Calculated properties

Crystal & Space group & System & Theory & Remark & lg D of the migrating defect in the [001] direction (c axis), D in cm² s⁻¹, 300 °C \\
\hline
Ni5Al3 & Cmmm & Ni-Al divacancy, with the a axis shorter than b & r²SCAN + transition-state theory with r²SCAN vibrations & this method missed its lab check on diffusion in compounds; a lower path may exist & -12.5 \\